DFT results

crystal  system  theory  remark  ε(+2/+1) − E_VBM, 4H-SiC [eV]
interstitial oxygen near the 4H-SiC(11̄00)/SiO₂ interface  interface 2, site 1.8 Å inside 4H-SiC, bonding (1C, 1Si) at +2 and 3Si at -2  TASK  one site in one model; one charge is only metastable; the same calculation in HSE06 missed its lab check  -0.70